Pd diffusion along the Σ5 (210)[001] symmetric tilt grain boundary in fcc Ir | GGA-PBEsol (remark: the same calculation in r2SCAN missed its lab check) | migration energy of the Pd–vacancy pair on Ir sites along [001] 1.89 eV | migration energy of the Pd–vacancy pair on Ir sites along [12̄0] 1.91 eV | Pd interstitial/interstitialcy migration energy, [001] direction 1.69 eV | Pd interstitial/interstitialcy migration energy, [12̄0] direction 2.18 eV